r²SCAN+rVV10 gives a surface Cu atom (bonded to 9 Cu, and to N of the adsorbate; 0.3 Å above the adsorbate-free surface's top heavy atom; one of 2 alike) beside intact adsorbed Zr(NMe2)4 on Cu(111) (clean surface) (at a coverage of 0.67/nm²) a min. Cu-Cu bond distance of 2.53 Å, a maximum Cu–Cu bond length of 2.70 Å and an interatomic distance of the Cu-N bond (substrate to adsorbate) of 2.15 Å.